According to r2SCAN+rVV10, uranyl metavanadate (UV2O8) [C2/m] has a wavenumber of the softest optical phonon of 25 cm^-1 and a frequency of the highest optical mode at the Γ point (LO–TO splitting included) of 1067 cm^-1.
According to r2SCAN+rVV10, Bi2InS4Cl [C2/m] has a wavenumber of the softest optical phonon of 38 cm^-1 and a frequency of the highest optical mode at the Γ point (LO–TO splitting included) of 300 cm^-1.
At the r2SCAN+rVV10 level, GdFeO3-type barium zirconium sulfide shows a wavenumber of the softest optical phonon of 54 cm^-1 and a frequency of the highest optical mode at the Γ point (LO–TO splitting included) of 429 cm^-1.
At the r2SCAN+rVV10 level, CaPb3Br8 [R-3m] shows a wavenumber of the softest optical phonon of 12 cm^-1 and a highest phonon frequency of 235 cm^-1.
At the r2SCAN+rVV10 level, bismuth selenide (Bi2Se3) [Cm] shows a wavenumber of the softest optical phonon of 22 cm^-1 and a frequency of the highest optical mode at the Γ point (LO–TO splitting included) of 181 cm^-1.
At the r2SCAN+rVV10 level, RbNaAl2Te4 [I422] shows a wavenumber of the softest optical phonon of -16 cm^-1 and a frequency of the highest optical mode at the Γ point (LO–TO splitting included) of 344 cm^-1.
According to r2SCAN+D4, Li3ICl6 [P-1] has a wavenumber of the softest optical phonon of 41 cm^-1, a frequency of the highest optical mode at the Γ point (LO–TO splitting included) of 402 cm^-1, a total bandwidth of hyperbolic dispersion of 273 cm^-1 and a lowest IR-active phonon frequency of 41 cm^-1.
At the r2SCAN meta-GGA level, lithium azide (LiN3) [C2/m] shows a wavenumber of the softest optical phonon of 117 cm^-1, a highest zone-centre vibrational wavenumber excluding the longitudinal-optical (LO) shift of 2160 cm^-1 and a root-mean-square vibrational frequency of 747 cm^-1.
At the r2SCAN+rVV10 level, antiperovskite Mg3AsN [Pm-3m] shows a wavenumber of the softest optical phonon of 145 cm^-1, a frequency of the highest optical mode at the Γ point (LO–TO splitting included) of 636 cm^-1 and a total bandwidth of hyperbolic dispersion of 0 cm^-1.
According to r2SCAN+rVV10, KUO2(BO3) [P1] has a wavenumber of the softest optical phonon of 100 cm^-1, a frequency of the highest optical mode at the Γ point (LO–TO splitting included) of 1433 cm^-1, a total bandwidth of hyperbolic dispersion of 468 cm^-1 and a lowest IR-active phonon frequency of 100 cm^-1.
According to r2SCAN+rVV10, Hg2Sn3S8 [C2/m] has a wavenumber of the softest optical phonon of 41 cm^-1 and a frequency of the highest optical mode at the Γ point (LO–TO splitting included) of 357 cm^-1.
At the r2SCAN meta-GGA level, Ti3SnH2 [P42/mmc] shows a wavenumber of the softest optical phonon of 109 cm^-1, a highest zone-centre vibrational wavenumber excluding the longitudinal-optical (LO) shift of 1478 cm^-1 and a frequency ω for in-phase motion of hydrogen and its periodic copies of 1259 cm^-1.